First-principles data

r²SCAN with spin–orbit coupling run on Cs₃(HPO₄)(H₂PO₄) (Cm) finished: valence-band spin splitting = 0.00 meV, magnitude of the conduction-band spin splitting = 0.00 meV
r²SCAN with spin–orbit coupling run on ZrTiSnO₆ (P4₂nm) finished: valence-band spin splitting = 0.00 meV, magnitude of the conduction-band spin splitting = 0.00 meV
r²SCAN with spin–orbit coupling run on Li5AlO4 (Pmmn) finished: valence-band spin splitting = 0.00 meV, VB spin-splitting coefficient α = 0.00 eV Å, magnitude of the conduction-band spin splitting = 0.00 meV, k-linear conduction-band spin-splitting coefficient = 0.00 eV Å
r²SCAN with spin–orbit coupling run on C₁₈H₂₂N₄O₈ (P1̄) finished: valence-band spin splitting = 0.00 meV, VB spin-splitting coefficient α = 0.00 eV Å, magnitude of the conduction-band spin splitting = 0.00 meV, k-linear conduction-band spin-splitting coefficient = 0.00 eV Å